DFT results

We ran DFT (PBEsol) on Al1 As3 In4 Sb2 (R3m) and found that its calculated band gap is 0.0 eV. We ran DFT (LDA) on Cs1 H7 Y2 (Cmmm) and found that its volume is 16 Å³/atom. We ran DFT (PBEsol) on Al1 Co8 (I4/mmm) (no spin) and found that its density of states within about 0.4 eV of the Fermi level is 2.097 states/eV per atom. We ran PBEsol+D3(BJ) on C5H6N2O4 (P-1) (at 6 GPa) and found that its calculated band gap is 3.0 eV. When Ag1 Au2 Ni1 Pd2 (P3m1) is calculated with DFT (PBEsol), the density of states within about 0.2 eV of the Fermi level is 1.012 states/eV per atom and the largest spin moment on one atom is 0.373 μB. When Al3 In2 N3 P2 (R3m) (+3% uniaxial strain along [0001]) is calculated with SCAN+rVV10, the density of states within about 0.2 eV of the Fermi level is 0.083 states/eV per atom. When Au1 Fe1 Hf1 Si2 (I-4m2) is calculated with DFT (PBEsol), the volume is 15 Å³/atom. We ran DFT (LDA) on TaSe2 (tantalum diselenide) (P-6m2) and found that its density of states within about 0.4 eV of the Fermi level is 0.678 states/eV per atom.